DFT results

| formula | space group | functional | result |
|---|---|---|---|
| YPd6Au5 | No. 65 | DFT (r2SCAN) | electric field gradient Vzz at Y 2.20 ×10²¹ V/m²; asymmetry parameter of the electric field gradient at Y 0.92 |
| LaCoSn3 | No. 65 | DFT (r2SCAN) | density of states at the Fermi level with spin-orbit coupling 0.51 per eV per atom |